Simulation summary

RuTe2O6 (P21/c) (at 300 K) was studied in r²SCAN, where its frequency below which phonons contribute 50% of κL in 100 nm grains equals 51 cm⁻¹ and its frequency below which phonons contribute 90% of κL in 100 nm grains equals 181 cm⁻¹.
Ag3PSe4 (I-42m) was studied in r2SCAN and r2SCAN+rVV10 (remark: has imaginary modes), where its ε∞ equals 8.89, its index of refraction equals 2.98, its n_max − n_min equals 0.004, its sub-bandgap reflectance equals 0.248, its electronic part of the polarisability (αel) equals 34.1 Å³ per formula unit and its highest infrared-active longitudinal optical mode frequency equals 393 cm⁻¹.
Within r²SCAN, PtRuZr2Sb2 (I-42d) (at 300 K) is found to have an a-axis κph within one 100 nm crystallite of 6.7 W/m-K, a κL along b in a single 100 nm grain of 6.7 W/m-K and a lattice contribution to the thermal conductivity along c within one grain of size 100 nm of 5.8 W/m-K.
Within r2SCAN+rVV10 and r2SCAN, Al2SrTe4 (I422) is found to have an αe of 0.876, an electron-polaron binding energy Eb of 18 meV, an electron-polaron mass m_pol of 0.34 mₑ and a ⟨ħω_LO⟩ of 21 meV.